First-principles data

r2SCAN meta-GGA predicts that Co2 N1 [Pnnm, no. 58] has a s11(0 K) of 6.53 1/TPa, a s22(0 K) of 5.43 1/TPa, a s33(0 K) of 4.61 1/TPa, a s12(0 K) of -2.75 1/TPa, a s13(0 K) of -1.67 1/TPa and a s23(0 K) of -1.12 1/TPa.